Calculated properties

Task: estimate the LDA result for a chromium dopant on a bismuth site (Cr_Bi) (site 1 of 2) in bismuth selenide (Pnma) (12.5% Cr-doped).
Answer: total magnetization of the cell 3 Bohr magnetons and largest atomic spin magnetic moment 3.106 Bohr magnetons

Task: estimate the PBE result for InGaSb₂(112̄0) (P3m1) (d_slab = 4.4 Å).
Answer: ionization potential (IP) 5.0 eV